Simulation summary

Ti (space group P6₃/mmc), S_Ti at the unstable stacking fault along the 1/3[-12-10] slip path on (10-10) by DFT (r2SCAN) (remark: not checked against measurements; a lower structure may be missing; this method probably overstates the magnetism) → segregation energy at the site closest to the fault plane (negative = bound) -0.181 eV, ΔE_seg (most favorable site near the fault, negative = segregation favored) -0.725 eV
one B atom replacing one Al atom 2.9 Å under the Al-terminated (100) face of NiAl by RPBE on rescaled rev-vdW-DF2 geometries (remark: the same calculation in rev-vdW-DF2 missed its lab check on pure metals) → segregation energy relative to the equivalent site 5.7 Å below the surface (negative if this site is favored) -0.21 eV